When P on C's site next to interstitial H in 4H-SiC [P63mc] (on the quasi-cubic site of C, net spin 1 μB at charge +1 and 0 μB at charge 0, in a metastable form at charge +1) is calculated with r2SCAN + one-dimensional multiphonon theory with HSE06 coupling (remark: one charge is never the lowest (negative U); such values missed their lab check badly, and real capture can be far faster), the direct multiphonon hole capture cross-section at 300 K, charge state 0 is 4.6e-15 cm².